Simulation summary

HSEsol gives a neutral missing Ta atom (12-fold site) in tetragonal Ta5Sb4 in I4/m (27 atoms/cell) an electronic density of states near the Fermi level (within about 0.4 eV) of 0.383 states/eV per atom.

r²SCAN+rVV10 predicts that tetragonal AgAuMn (110) in I4mm (7.1 Å thick film) has a total magnetic moment per atom of 1.5 μB/atom.

HISS gives a sheet of Hf3TiS3Se5 in Pm (2 layers) a calculated energy band gap of 1.3 eV.

r2SCAN gives the (11-20) surface of InAl3N2P2 in P3m1 (5.3 Å film) an E_vac − E_VBM of 5.3 eV.

r2SCAN predicts that neutral antisite Co on the In sublattice (next to 1 Co, 4 Hf, 5 In and 2 Zr) in monoclinic In5Co2Zr2Hf2 in P2/m (33 atoms/cell) (remark: doubtful) has a mean radial displacement of the defect's first coordination shell (positive outward) of -0.072 Å and a maximum host-atom displacement of 0.139 Å.

HSE06 gives an As-for-O substitution (site 1 of 4) in monazite-type VLaO4 (1 out of 16) an energy of substitution of 6.0 eV.

ωB97X gives Se substituting for O (site 4 of 4) in SnAl4O7 in Pmn21 (1 in 28) a calculated largest gap near EF of 9.180 eV and a calculated HOMO-LUMO gap of 9.180 eV.

LDA predicts that a Fe-for-Cu substitution (next to 12 Cu) in rhombohedral Al2Cu4Co in R-3m (25% Fe doping) has an electronic density of states near the Fermi level (within about 0.4 eV) of 0.731 states/eV per atom, a spin polarisation near the Fermi level of -26.85 %, a total spin magnetic moment of the cell of 2.952 Bohr magnetons and a highest spin moment of any atom of 2.582 Bohr magnetons.

r2SCAN predicts that a neutral missing Ta atom (next to 4 Ta and 12 V) in trigonal AuV8Ta3 in P3m1 (36 atoms/cell) has a mean radial displacement of the defect's first coordination shell (positive outward) of 0.031 Å and a maximum host-atom displacement of 0.088 Å.

r2SCAN predicts that tetragonal CdAs2 (001) in P4_12_12 (10.3 Å thick film) has a calculated smallest direct gap of 1.522 eV.

vdW-DF3-opt2 gives a freestanding sheet of orthorhombic MoTaS4 in Pmma (layer count 2) a calculated energy band gap of 0.0 eV.

HISS predicts that a P-for-Se substitution in cubic Bi2Pt3Se2 in I2_13 (1 out of 8) has an electronic density of states near the Fermi level (within about 0.4 eV) of 0.216 states/eV per atom.

LDA predicts that orthorhombic Sr2SiO4 in Fddd (remark: doubtful: it includes the strain energy of another functional's geometry) has a formation energy per atom of -3.4 eV/atom. Experiment gives Sr2SiO4 (phase not stated) a formation enthalpy of -2304.5 kJ/mol (298 K).

r²SCAN+D3(BJ) predicts that monoclinic Cu2Sb2S5 in C2/m has a mean interlayer distance of 8.275 Å.

r2SCAN predicts that a neutral missing Mg atom in hexagonal ZnMgSSe in P6_3mc (32-atom cell, μi = μi(pure element)) has a defect formation enthalpy ΔHf of 6.0 eV.

r2SCAN gives monoclinic Ga2In3P4Sb in Cm a formation energy per atom of -0.4 eV/atom.